Calculated properties

[ωB97X-D3(BJ)] gaseous WF6(PMe3), name: hexafluoro(trimethylphosphine)tungsten: Hirshfeld partial charge on tungsten = 0.82 e, least positive fluorine partial atomic charge (Hirshfeld) = -0.21 e, maximum Hirshfeld atomic charge q_max(F) = -0.20 e, Hirshfeld charge on the trimethylphosphine ligand = 0.41 e
[ωB97X-D3(BJ)] gaseous WF2⁻, quartet, anion of: tungsten difluoride (remark: a ground state's spin is unsure): Hirshfeld partial charge on tungsten = -0.30 e, Hirshfeld atomic charge of each F = -0.35 e, unpaired spin population on tungsten from Hirshfeld analysis = 2.87, Hirshfeld spin population on each F atom = 0.07
[ωB97X-D3(BJ)] gaseous WPhCl5⁺, doublet, cation of: pentachloro(phenyl)tungsten: Hirshfeld partial charge on tungsten = 0.59 e, Hirshfeld charge on the phenyl ligand = 0.43 e, least positive chlorine partial atomic charge (Hirshfeld) = -0.01 e, maximum Hirshfeld atomic charge q_max(Cl) = 0.01 e, unpaired spin population on tungsten from Hirshfeld analysis = 0.03, Hirshfeld spin population on the phenyl ligand = 0.73
[ωB97X-D3(BJ)] gaseous WI6⁻, doublet, anion of: tungsten hexaiodide: Hirshfeld partial charge on tungsten = 0.24 e, least positive iodine partial atomic charge (Hirshfeld) = -0.22 e, maximum Hirshfeld atomic charge q_max(I) = -0.20 e, unpaired spin population on tungsten from Hirshfeld analysis = 0.79, lowest Hirshfeld atomic spin density among the I atoms = 0.03, maximum Hirshfeld atomic spin population for I = 0.05